Simulation summary

trigonal DyTaN2Se (space group P3m1) was studied in r²SCAN with independent particles and G0W0's gap, where its spread of the absorption onset energy E_onset between polarisations equals 0.14 eV, its electronic contribution to the relative permittivity at the independent-particle level equals 8.77, its theoretical maximum solar cell efficiency for a film 500 nm thick equals 7.3 % and its linear absorption coefficient at a wavelength of 589 nm equals 0.00 per μm. TlNi8F24 (space group Pm-3) (wavelength: 555, thickness: 200) was studied in DFT-r2SCAN, where its CIELAB a* equals 30, its b* equals -5, its C* value in CIELAB colour space equals 30, its planar-surface α_s equals 73 %, its luminous transmittance in daylight (200 nm film) equals 15 % and its width of the photon-energy interval showing hyperbolic behaviour equals 0.00 eV. Within r²SCAN+U, tetragonal Cu2MgO4 (space group I41/amd) is found to have a bulk modulus of 84 GPa. triclinic Bi2MnTiO6 (space group P1) was studied in r²SCAN+U, where its bulk modulus equals 65 GPa. Within a learned potential, harmonic, on a structure that the potential relaxed and DFT didn't, orthorhombic aluminum vanadate (AlVO4) (space group Cmmm) is found to have a wavenumber of the lowest-lying q = 0 optical phonon computed with an ML potential (negative for an unstable mode) of -510 1/cm, a highest Γ-point phonon frequency without LO-TO splitting (machine-learning potential) of 837 1/cm, a MLIP-predicted frequency of the softest cell-doubling mode (negative for an unstable mode) of -495 1/cm, a MLIP minimum phonon frequency ω_min (negative if imaginary, otherwise 0) of -510 1/cm and a highest phonon wavenumber calculated with a machine-learning force field of 882 1/cm. Within r²SCAN+rVV10, monoclinic Hg2TeF5 (space group Cm) is found to have a net magnetic moment μ of 0.00 μ_B/atom. monoclinic Mg3As2I12 (space group P2/m) was studied in r²SCAN with independent particles and HSE06's gap, where its ν_d equals 6.8, its spread of the absorption onset energy E_onset between polarisations equals 0.17 eV, its electronic contribution to the relative permittivity at the independent-particle level equals 5.38, its theoretical maximum solar cell efficiency for a film 500 nm thick equals 5.5 % and its linear absorption coefficient at a wavelength of 589 nm equals 0.00 per μm. Within DFT-r2SCAN, trigonal BaPbTi2O6 (space group P3m1) is found to have an enthalpy of formation of -2.96 eV atom⁻¹. Within DFT-HSE06, trigonal GeMoN2S (space group P3m1) is found to have a calculated direct gap E_g^dir of 2.33 eV, a calculated SOC-corrected band gap of 1.93 eV, a mass density of 5.16 g cm⁻³ and a formation energy with respect to competing phases of -6 meV atom⁻¹. orthorhombic magnesium niobate (MgNb2O6) (space group Pbcn) was studied in DFT-r2SCAN, where its electronic contribution to the dielectric constant from r2SCAN equals 4.56. cubic manganese telluride (MnTe) (space group Pm-3m) was studied in DFT-r2SCAN, where its net magnetic moment μ equals 0.00 μ_B/atom. Within DFT-r2SCAN, cubic RhSbTe (space group P213) is found to have a bulk modulus of 113 GPa.